DFT (r2SCAN) run on Hf3Si (P42/n) finished: volume per atom = 19.8 A^3/atom
hybrid DFT (HSE06) run on perovskite DyInO3 finished: volume per atom = 12.9 A^3/atom